Computed values

Compound	Symmetry	System	Theory	Remark	Result
AgGeSiP3	P1	-	GGA-PBEsol	-	bulk modulus B$_{0}$ 86 GPa
MgHf$_{2}$C	P6$_{3}$/mmc, No. 194	neutral vacant Hf site, 32-atom cell, from the pure elements	TM	doubtful: it includes the strain energy of another functional's geometry	ΔE$_{f}$ 4.77 eV